First-principles data

## ordered Hf0.5Zr0.5O2 (space group #7), Al dopant on a Zr site next to an Y dopant on a Hf site, polar orthorhombic phase, Hf and Zr in alternate (001) planes, charge -1, spin 1/2, about C1 symmetry, nucleus: Y with 7 O at 2.14 to 2.43 Å, part of the defect, 2.43 Å from the atom with the most spin
PBEsol on HSE06 geometries results
remark: this charge is never the stable one
net spin on the atom (in its Voronoi cell): -0.003 electrons

## baddeleyite-type HfO2, Nb dopant on a Hf site next to a Sn dopant on a Hf site, charge -2, spin 1/2, about C1 symmetry, nucleus: Nb with 7 O at 1.95 to 2.28 Å, part of the defect and with the most spin
r²SCAN on HSE06 geometries results
net spin on the atom (in its Voronoi cell): 0.745 electrons

## 3C-SiC (space group F-43m), Cu on Si's site, 3C polytype, charge +1, spin 1, about C3v symmetry, nucleus: Si with 4 C at 1.87 to 1.89 Å, 3.11 Å from the atom with the most spin, mean of 6 alike
HSE06 results
net spin on the atom (in its Voronoi cell): 0.010 electrons
net s spin on the atom (in its PAW sphere): -0.002 electrons
net p spin on the atom (in its PAW sphere): -0.002 electrons
net d spin on the atom (in its PAW sphere): 0.009 electrons